optB88-vdW//rev-vdW-DF2 predicts that H transfer from adsorbed CHC to the Ni/Si-terminated NiSi(010) surface (unit cell with b < a < c) to give C2* and H* (remark: not checked against measurements; the surface itself rearranges) has a reaction energy (each species adsorbed separately) of 0.31 eV.
harmonic transition-state theory on r2SCAN+rVV10//rev-vdW-DF2 gives the elementary step NiCl2* + SiI3* → NiCl* + SiClI3* on Si-terminated NiSi2(111) (remark: the same calculation in rev-vdW-DF2 missed its lab check on barriers; only an estimate, as no saddle converged) a log10 of the forward rate constant in s⁻¹ (200 °C, per site at unit coverages) of 9.9, a log10 of the forward rate constant in s⁻¹ (300 °C, per site at unit coverages) of 10.4, a log10 of the forward rate constant in s⁻¹ (400 °C, per site at unit coverages) of 10.8 and a log10 of the backward rate constant in s⁻¹ (300 °C, per site at unit coverages) of 13.1.